formula  system  method  remark  initial-state In 1s core-level shift (CLS) from the mean In binding energy in the defect-free film [eV]  In 1s BE shift (initial state only, same atom, defective minus pristine) [eV]
amorphous InGaZnO4 quenched at 3 K/ps  In atom (bonded to 6 O; 3.48 Å from the defect) at an O vacancy holding one H (charge -1; as H on metal; the missing O was bonded to 2 In and 1 Zn; nearest metals Zn at 1.4 Å, Ga at 1.5 Å, In at 2.4 Å, Zn at 2.9 Å and Zn at 3.5 Å)  r2SCAN meta-GGA  not checked against measurements; a learned potential made the glass; metals trap two of the electrons, and in HSE06 such forms are almost never as stable as charge +1; without the cell's charged background, about 0.2 eV higher per unit of positive charge; with the core hole its sign may differ  -0.20  -0.08